DFT results

Calculations on diffusion of Ag along the Ir(111)–α-quartz SiO$_{2}$(0001) coincidence boundary, SiO$_{2}$ being O-terminated (matched at 13:4 surface cells, rotated by 13.9°, SiO2 strained by -0.4% and -0.4%) with RPBE (remark: the same calculation in r2SCAN missed its lab check; an idealized interface) yield an energy of Ag in the substitutional position above its ground-state configuration there of 0.10 eV, an excess energy of the Ag_Ir–V_Ir defect complex over the most favorable Ag state there of 0.00 eV and an energy difference between the Ag interstitial or interstitialcy and the most stable state of Ag there of 0.97 eV.